According to r2SCAN on r2SCAN+rVV10 geometries, an O atom (bonded to H and O; donating an H bond to O) of intact adsorbed H2O2 on pristine monoclinic HfO2(001) (θ = 0.95 nm⁻²) (remark: the surface is metastable, as it has a lower form; at best metastable, as a reacted form is lower; a bond of the surface opens; less sure, as electrons probably drifted into a level that the hole pulls down) has a net Bader charge of the core-ionized oxygen atom, core-hole charge included of -0.31 e and a screening electrons gained by the adsorbate with the core hole (Bader count, which overstates charge transfer) of 0.42.
According to HSE06 on r2SCAN geometries, a Ga atom (bonded to 4 O; 3.41 Å from the defect) at an O vacancy holding two H (charge +2; as one H on metal and a hydroxyl; the missing O was bonded to 1 In and 2 Zn; nearest metals Zn at 1.9 Å, Zn at 2.0 Å, In at 2.1 Å, In at 3.3 Å and Ga at 3.4 Å) in amorphous In-Ga-Zn oxide (In:Ga:Zn = 3:1:2) (remark: such values missed their lab check; a learned potential made the glass) has a ⁷¹Ga C_Q of 22.1 MHz.